DFT results

Calculations on the band of the rock of CH2 bonded to two C (the lower in wavenumber of 2 such; one mode per cell) at the reacting site after the step Ru(chd)(CO)3 → Ru(chd)(CO)2* + CO (chd = 1,3-cyclohexadiene) on α-cristobalite SiO2(101) slab bearing 4.9 single silanols (≡Si-OH) per square nanometer of surface (cell covering 1.6 square nanometres) with rev-vdW-DF2 (remark: not checked against measurements; the product may have lower forms) yield an IR intensity per cell from the dynamic dipole normal to the surface of 1.2 km/mol.